Computed values

Formula, Symmetry, System, Functional, Remark, Cell length a [angstrom], c lattice constant [angstrom], Density [g/cm3], Average distance from each atom to its closest neighbor [angstrom], Smallest first-neighbour distance of cerium [angstrom], Maximum distance from Ce to its first-shell neighbors [angstrom], measured
CeO, #160, at p = 3 GPa, PBEsol, not the ground state, 3.786, 18.46, 6.789, 2.283, 2.229, 2.502, CeO (Fm-3m) at ambient pressure: density 7.9 g/cm³